First-principles data

crystal & symmetry & system & theory & result \\
\hline
Ga2AlN3 & Cmc21 & - & r2SCAN+rVV10 & formation energy -1.03 eV/atom \\
Hg3Ga2S6 & P21 & non-spin-polarized & DFT-r2SCAN & formation energy -0.49 eV/atom \\
CuTaO3 & R-3c & - & DFT-r2SCAN & formation energy -2.23 eV/atom \\
VMoC & Pna21 & - & DFT-r2SCAN & density ρ 7.58 g/cm³; energy relative to the most stable decomposition products 50 meV/atom; cohesion energy 6.35 eV/atom; DOS(EF) 0.55 per eV per atom \\